Calculated properties

Formula & Symmetry & Case & Functional & Remark & Substitution energy E$_{sub}$ [eV] \\
\hline
GaLiO$_6$Si$_2$ & C2/c & Si-site Sb (Sb$_{Si}$), 1 out of 8 & AM05 & doubtful: it includes the strain energy of another functional's geometry & 6.5 \\
Ga$_7$InN$_8$ & Pm & Ga-site Mg (Mg$_{Ga}$) (site 2 of 7), 1 out of 14 & r²SCAN+rVV10 & - & 1.2 \\
ZnGa4Al5 & P-1 & Si substituting for Ga (site 2 of 2), 1 in 20 & PBEsol & - & 0.4 \\
AlCu$_2$Zr$_5$ & C2/m & Al-site Ga (Ga$_{Al}$), 1 out of 4 & vdW-DF3-opt2 & doubtful: it includes the strain energy of another functional's geometry & -0.1 \\
WO$_3$ (tungsten trioxide) & P6$_3$/mcm & O-site Cl (Cl$_{O}$) (next to 1 W), 1 out of 18 & PBEsol & doubtful & 1.8 \\
C$_5$Hf$_2$Ti$_6$ & Cm & Hf-site Mo (Mo$_{Hf}$) (4-fold site), 1 out of 4 & r2SCAN & - & 0.7 \\
NbNi$_2$Si$_2$ & I4/mmm & Ni-site Al (Al$_{Ni}$), 1 out of 10 & HSE06 & - & 0.9 \\
Al$_2$CuPd & P4/mmm & Cu-site Pt (Pt$_{Cu}$), 1 out of 8 & r²SCAN+rVV10 & doubtful & -1.7 \\
Cs$_2$K$_2$O$_4$Os & C2/m & Os-site Sb (Sb$_{Os}$), 1 out of 4 & PBEsol & - & 0.4 \\
BiAs2S4 & P1 & Ge substituting for As (site 4 of 4), 1 in 8 & rev-vdW-DF2 & doubtful: it includes the strain energy of another functional's geometry & 0.3 \\
Ca$_3$MgSr & Pm$\bar{3}$m & Sr-site Eu (Eu$_{Sr}$), 1 out of 6 & PET-OMat-S (machine-learned potential) & - & 0.0 \\
ferroelectric lithium tantalate & R3c & Li-site Cd (Cd$_{Li}$), 1 out of 8 & HSE06 & doubtful: it includes the strain energy of another functional's geometry & 4.6 \\